* monoclinic HfO2 (P21/c), Ru on Hf's site, net spin 0 μB at charge -2 and 1 μB at charge -3: HSE06 hybrid DFT (remark: one charge is never the lowest (negative U)) transition level ε(2-/3-) measured from the VBM 5.31 eV, transition level ε(2-/3-) measured down from the CBM 0.41 eV
* zinc-blende SiC, Co at the C position: DD-RSH-CAM (remark: less sure for a partly filled d or f shell; a lower state may be missing; this method missed its lab check) transition level ε(3+/2+) measured from the VBM 0.66 eV, transition level ε(3+/2+) measured down from the CBM 1.79 eV, transition level ε(2+/+) measured from the VBM 1.54 eV, transition level ε(2+/+) measured down from the CBM 0.90 eV